Calculated properties

When Cu substituting for Ti in rutile (TiO₂) (N↑ − N↓ equivalent to 5 μB at q = +2 and 4 μB at q = +1, higher-lying local minimum at q = +1) is calculated with DD-r2SCAN (remark: the same atoms are lower as another defect; depends on the cell's size; such values missed their lab check), the effective vibrational energy ħΩ of the charge +2 state along the +2/+1 configuration coordinate is 28 meV, the relaxation energy in charge state +1, from the equilibrium geometry of charge state +2 is 1.17 eV, the Huang-Rhys parameter for charge state +1, from the relaxed geometry of charge state +2 is 32, the effective vibrational energy ħΩ of the charge +1 state along the +2/+1 configuration coordinate is 31 meV and the emission FWHM at 0 K for electron capture in charge state +2 is 0.50 eV.